DFT results

| Compound | Space group | Method | Remark | Result |
|---|---|---|---|---|
| SrBi2F8 | C2/m | DFT-r2SCAN | elastically unstable | density ρ 6.93 g/cm³ |
| V4SnSe8 | F-43m | DFT-r2SCAN | - | density ρ 5.40 g/cm³ |
| Au4Pd3Ni | I4/mmm | DFT-r2SCAN | - | density ρ 15.3 g/cm³ |
| Pt2LuSi2 | P4/nmm | DFT-r2SCAN | elastically unstable | density ρ 12.3 g/cm³ |
| TlS2IO8 | C2/m | DFT-r2SCAN | - | density ρ 4.09 g/cm³ |
| Pu2CoCuO8 | Cmmm | r2SCAN+U | - | density ρ 8.49 g/cm³; formation energy E_f calculated with spin–orbit coupling (SOC) -2.254 eV per atom |
| SnP4O12 | C2/c | DFT-r2SCAN | - | density ρ 3.27 g/cm³ |
| quadruple perovskite Mn7BiO12 | Cm | r2SCAN+U | - | density ρ 6.20 g/cm³ |